First-principles data

With HSE06, we obtain for Cu2AlGaO4 (space group Imm2) (remark: doubtful: it includes the strain energy of another functional's geometry) a mixing enthalpy with respect to P63/mmc CuAlO2 and P63/mmc CuGaO2 of 8.250 meV/atom.